[rev-vdW-DF2] ordered Ni5Sn0.5Ge0.5 [C2/m, monoclinic] (remark: doubtful: it includes the strain energy of another functional's geometry): ΔHf = -0.12 eV/atom
[HSE12s] PbBrI [R-3m]: calculated band gap = 2.74 eV
[PBEsol] CaPdAgZn [R3m, rhombohedral]: elastic stiffness coefficient c13 = 28.39 GPa, elastic stiffness coefficient c33 = 58.43 GPa, elastic stiffness coefficient c44 = 20.15 GPa, direction-averaged ωp = 6.254 eV, basal-plane Drude plasma energy ħω_p = 6.847 eV, ωp ∥ c = 4.858 eV
[HSE06] LiHf2Ti [P4/mmm, tetragonal] (remark: without LO-TO splitting): maximum zone-center phonon frequency (no LO-TO splitting) = 374 cm-1
[PBEsol] cubic perovskite SrGeO3, at 10 GPa: static relative permittivity = 18.4 [experimental value: SrGeO3 (perovskite, Pm-3m): static permittivity = 100 (approximate, powder compact, capacitance at 100 kHz, decompressed high-pressure phase, far-IR reflectivity and capacitance)]
[rVV10] La4Se3OAt4 [Cm, monoclinic]: lowest zone-center optical phonon frequency (negative if imaginary) = -83.62 cm-1
[PBEsol] Sr2YScPt4Zn2 [C222, orthorhombic]: electronic density of states near the Fermi level (within about 0.4 eV) = 0.522 states/eV per atom, isotropic shear modulus μ (Hill approximation) = 28.90 GPa, E_Hill = 78.27 GPa, frequency of the highest optical mode at Γ in the computed cell = 239.2 cm-1, mixing enthalpy with respect to I-4m2 SrScPt2Zn and I-4m2 SrYPt2Zn = 2.405 meV per atom, Hill-averaged Poisson ratio = 0.354
[r²SCAN] Y4Ir2AgAuC2 [I4/mmm, tetragonal]: volume = 19.3 Å³ per atom
[r²SCAN] rhombohedral Ba2BiSbO6: static relative permittivity = 30.7
[PBEsol] CdSn4O5 [I-4m2, tetragonal] (remark: without LO-TO splitting): maximum zone-center phonon frequency (no LO-TO splitting) = 357 cm-1
[r²SCAN+SOC] YLuAl6 [P-6m2, hexagonal]: volume = 19.0 Å³ per atom
[PBEsol] NaLiCdO2 [P3m1, trigonal], -3% biaxial strain in the (11-20) plane (remark: doubtful): average high-frequency dielectric constant = 4.462, mean long-wavelength refractive index = 2.112
[r²SCAN] BaAuZn2 [R3m, rhombohedral]: ΔHf = -0.43 eV/atom
[r²SCAN] TiW [Fd-3m, cubic]: lowest zone-center optical phonon frequency (negative if imaginary) = 146.0 cm-1
[PET-OMat-S (machine-learned potential)] CrSnO2 [P6_3/mmc, hexagonal], +1.5% biaxial strain in the (11-20) plane: volume = 14.2 Å³ per atom
[r²SCAN+D4] Ba2MgSeO6 [Fm-3m]: static relative permittivity = 15.9
[r²SCAN+D3(BJ)] HgP2 [P6_3/mmc, hexagonal], at 8 GPa (remark: doubtful: it relaxed to a cell whose proportions differ from the given one's by over 8%): lowest zone-center optical phonon frequency (negative if imaginary) = 28.91 cm-1
[optPBE-vdW] Ba2PtCu [R3m]: electronic density of states near the Fermi level (within about 0.2 eV) = 0.889 states/eV per atom, Fermi velocity averaged over the Fermi surface = 3.210 10⁵ m/s
[HSE06] BaSrAg2P2 [P-3m1], -1.2% biaxial strain in the (0001) plane: volume = 24.4 Å³ per atom
[HSEsol] WTaRu6 [P-6m2, hexagonal]: volume = 13.8 Å³ per atom
[PET-OMat-S (machine-learned potential)] CaAg3Ga [I4mm, tetragonal]: elastic stiffness coefficient c44 = 18.16 GPa, Hill-averaged Poisson ratio = 0.435
[SevenNet-0 (machine-learned potential)] TiPdNiAu [I-4m2, tetragonal]: isotropic shear modulus μ (Hill approximation) = 31.60 GPa, E_Hill = 89.19 GPa, elastic stiffness coefficient c11 = 193.3 GPa, elastic stiffness coefficient c12 = 172.5 GPa, elastic stiffness coefficient c13 = 149.7 GPa, elastic stiffness coefficient c33 = 183.3 GPa
[AM05] RhCo2Al4 [R-3m, rhombohedral]: electronic density of states near the Fermi level (within about 0.2 eV) = 0.609 states/eV per atom
[PBEsol] Sc2InAlN4 [P4mm] (remark: without LO-TO splitting): maximum zone-center phonon frequency (no LO-TO splitting) = 737 cm-1